{"formula": "rhombohedral Fe₃S₈", "sg": "No. 148", "case": "neutral vacancy on the S sublattice (V_S) (4-fold site), 33-atom cell, S-rich", "xc": "r2SCAN", "remark": "doubtful: it includes the strain energy of another functional's geometry", "E_f [eV]": 3.2}
{"formula": "tetragonal MnFe₂CoNi₈", "sg": "No. 123", "case": "neutral vacancy on the Ni sublattice (V_Ni) (site 1 of 3), 48-atom cell, from the pure elements", "xc": "r2SCAN+rVV10", "remark": "doubtful: it includes the strain energy of another functional's geometry", "E_f [eV]": 2.1}
{"formula": "trigonal Mg₃Y₃PtPd₂", "sg": "No. 157", "case": "neutral antisite Pt on the Y sublattice (Pt_Y), 54-atom cell, from the pure elements", "xc": "MACE-MPA-0 (machine-learned potential)", "E_f [eV]": 0.9}
{"formula": "monoclinic ordered Hf₀.₅Zr₀.₅NbS₄", "sg": "No. 12", "case": "neutral vacancy on the S sublattice (V_S) (site 4 of 4), 24-atom cell, from the pure elements", "xc": "MACE-MPA-0 (machine-learned potential)", "remark": "doubtful: it includes the strain energy of another functional's geometry", "E_f [eV]": 2.8}
{"formula": "cubic Cs₂MoBr₆", "sg": "No. 225", "case": "neutral interstitial He (Heᵢ), 36-atom cell, from the pure elements", "xc": "PET-OMat-S (machine-learned potential)", "E_f [eV]": 0.2}
{"formula": "trigonal ordered Sn₀.₂₅Si₀.₂₅Ge₀.₅", "sg": "No. 156", "case": "neutral antisite Si on the Ge sublattice (Si_Ge) (site 4 of 4), 32-atom cell, from the pure elements", "xc": "PBEsol", "E_f [eV]": 0.1}
{"formula": "L12 ScIr₃", "case": "neutral vacancy on the Sc sublattice (V_Sc), 32-atom cell, Sc-rich", "xc": "HSE06", "remark": "doubtful: it includes the strain energy of another functional's geometry", "E_f [eV]": 5.6}
{"formula": "tetragonal Ba₃LaAg₄", "sg": "No. 123", "case": "neutral antisite Ba on the La sublattice (Ba_La), 32-atom cell, from the pure elements", "xc": "PBEsol", "E_f [eV]": 0.2}
{"formula": "Rh3Pt", "sg": "P63/mmc", "case": "neutral Pt vacancy, 24-atom cell, Pt-rich", "xc": "HSE06", "remark": "doubtful: it includes the strain energy of another functional's geometry", "E_f [eV]": 1.2}
{"formula": "trigonal ZrNb₂MoS₈", "sg": "No. 156", "case": "neutral vacancy on the S sublattice (V_S) (site 6 of 8), 36-atom cell, from the pure elements", "xc": "mBEEF", "remark": "doubtful: it includes the strain energy of another functional's geometry", "E_f [eV]": 2.9}
{"formula": "Nb3Ru4Ga", "sg": "R-3m", "case": "neutral Nb-on-Ga antisite, 32-atom cell, from the pure elements", "xc": "r2SCAN+SOC", "E_f [eV]": 1.5}
{"formula": "uranyl metaborate", "case": "neutral vacancy on the O sublattice (V_O) (next to 1 U) in a sheet, 27-atom cell, from the pure elements", "xc": "HSE06", "remark": "doubtful: it includes the strain energy of another functional's geometry", "E_f [eV]": 4.1}